First-principles data

Crystal; Space group; Theory; Remark; Bulk over shear modulus; Longitudinal sound speed [km/s]; Transverse sound speed [km/s]; Mean sound speed [km/s]; Debye temperature [K]; Minimum lattice thermal conductivity [W/(m K)]
La3Au4In7 intermetallic; C2/m; r²SCAN; metallic, and in good metals electrons carry most of the heat; 2.21; 3.57; 1.90; 2.12; 218; 0.49
Mn2FePt9 intermetallic; P4/mmm; r²SCAN; metallic, and in good metals electrons carry most of the heat; 2.53; 4.48; 2.28; 2.55; 309; 0.83
Sr2RhPdGa4 intermetallic; Amm2; r²SCAN; metallic, and in good metals electrons carry most of the heat; 2.14; 3.88; 2.08; 2.32; 249; 0.58
La4PtTe2Se; P2/m; r2SCAN+rVV10; metallic, and in good metals electrons carry most of the heat; 2.24; 3.70; 1.96; 2.19; 208; 0.43
LaPdAl4Ge2 (lanthanum palladium aluminum germanide); R-3m; r²SCAN; metallic, and in good metals electrons carry most of the heat; 1.73; 5.55; 3.17; 3.52; 384; 0.89
MnSn4Se5; I4; r2SCAN+rVV10; -; 1.78; 3.36; 1.91; 2.12; 213; 0.46
Ba2PdAuAl4; Amm2; r²SCAN; metallic, and in good metals electrons carry most of the heat; 1.86; 4.04; 2.26; 2.52; 256; 0.56
Ti6Pd5Al; Immm; r²SCAN; metallic, and in good metals electrons carry most of the heat; 2.99; 5.44; 2.61; 2.94; 351; 0.95